DFT results

Within r2SCAN meta-GGA, Ti3Cu4Sn4 (space group Immm) is found to have a product of resistivity and electron mean free path along the least favourable axis of 41.8 ×10⁻¹⁶ Ω m² and a current spin polarisation P of -56 %.
Within r2SCAN meta-GGA, Ti6MoIr5 (space group Cmmm) is found to have a product of resistivity and electron mean free path along the least favourable axis of 17.4 ×10⁻¹⁶ Ω m².
Nb3AuN (space group Cmcm) was studied in r2SCAN meta-GGA, where its product of resistivity and electron mean free path along the least favourable axis equals 22.5 ×10⁻¹⁶ Ω m².
VMoCo6 (space group P-6m2) was studied in r2SCAN meta-GGA, where its product of resistivity and electron mean free path along the least favourable axis equals 31.4 ×10⁻¹⁶ Ω m² and its current spin polarisation P equals -45 %.
Within r2SCAN meta-GGA, Mg8Zn (space group I4/mmm) is found to have a product of resistivity and electron mean free path along the least favourable axis of 9.62 ×10⁻¹⁶ Ω m².
La2Mg4IrPd (space group Amm2) was studied in r2SCAN meta-GGA, where its product of resistivity and electron mean free path along the least favourable axis equals 37.0 ×10⁻¹⁶ Ω m².
Within r2SCAN meta-GGA, Nb6W5Fe (space group Immm) is found to have a product of resistivity and electron mean free path along the least favourable axis of 14.0 ×10⁻¹⁶ Ω m².
Within r2SCAN meta-GGA, Cu2ZnAsS4 (space group I-42m) is found to have a product of resistivity and electron mean free path along the least favourable axis of 63.2 ×10⁻¹⁶ Ω m².
InGa3Bi (space group C2/m) was studied in r2SCAN meta-GGA, where its product of resistivity and electron mean free path along the least favourable axis equals 21.5 ×10⁻¹⁶ Ω m².
SrMgAu2Ge (space group Imm2) was studied in r2SCAN meta-GGA, where its product of resistivity and electron mean free path along the least favourable axis equals 23.5 ×10⁻¹⁶ Ω m².
Mn2NbGa (space group P4/mmm) was studied in r2SCAN meta-GGA, where its product of resistivity and electron mean free path along the least favourable axis equals 56.4 ×10⁻¹⁶ Ω m².
HfV5Ga6 (space group Cmmm) was studied in r2SCAN meta-GGA, where its product of resistivity and electron mean free path along the least favourable axis equals 36.5 ×10⁻¹⁶ Ω m².
YZn2Sn2 (space group Cmcm) was studied in r2SCAN meta-GGA, where its product of resistivity and electron mean free path along the least favourable axis equals 38.1 ×10⁻¹⁶ Ω m².
CaLaPt2Zn2 (space group P-3m1) was studied in r2SCAN meta-GGA, where its product of resistivity and electron mean free path along the least favourable axis equals 19.5 ×10⁻¹⁶ Ω m².
Within r2SCAN meta-GGA, Hf4GaC2Sb (space group P-6m2) is found to have a product of resistivity and electron mean free path along the least favourable axis of 45.0 ×10⁻¹⁶ Ω m².
Y3Mg3Cu2Ag (space group P-62m) was studied in r2SCAN meta-GGA, where its product of resistivity and electron mean free path along the least favourable axis equals 22.7 ×10⁻¹⁶ Ω m².
Ni3Cu (space group Pmm2) was studied in r2SCAN meta-GGA, where its product of resistivity and electron mean free path along the least favourable axis equals 8.46 ×10⁻¹⁶ Ω m² and its current spin polarisation P equals 52 %.
Within r2SCAN meta-GGA, Cu2CoSn3S8 (space group R-3m) is found to have a product of resistivity and electron mean free path along the least favourable axis of 133 ×10⁻¹⁶ Ω m² and a current spin polarisation P of 100 %.
Y4Pd15Bi (space group P4/mmm) was studied in r2SCAN meta-GGA, where its product of resistivity and electron mean free path along the least favourable axis equals 37.3 ×10⁻¹⁶ Ω m².
Y2Cu4Zn3Al (space group P-4m2) was studied in r2SCAN meta-GGA, where its product of resistivity and electron mean free path along the least favourable axis equals 17.5 ×10⁻¹⁶ Ω m².
Within r2SCAN meta-GGA, Hf3NbAl2 (space group P-3m1) is found to have a product of resistivity and electron mean free path along the least favourable axis of 20.5 ×10⁻¹⁶ Ω m².
ZnP3O9 (space group Cc) was studied in r2SCAN meta-GGA, where its product of resistivity and electron mean free path along the least favourable axis equals 213 ×10⁻¹⁶ Ω m² and its current spin polarisation P equals -100 %.
In3Sb (space group Pmmm) was studied in r2SCAN+rVV10, where its product of resistivity and electron mean free path along the least favourable axis equals 15.2 ×10⁻¹⁶ Ω m².
Within r2SCAN meta-GGA, Zr3Ti2Ir3 (space group P63/mcm) is found to have a product of resistivity and electron mean free path along the least favourable axis of 28.2 ×10⁻¹⁶ Ω m².